Formula  Space group  Functional  Result
rhombohedral potassium gold antimonide K5AuSb2  R-3m  r2SCAN+rVV10  shear modulus μ 7 GPa; modulus of elasticity in tension 18 GPa
triclinic Li4Fe5P6O24  P-1  r2SCAN+U  D_calc 3.30 g/cm3; energy relative to competing phases 21 meV atom⁻¹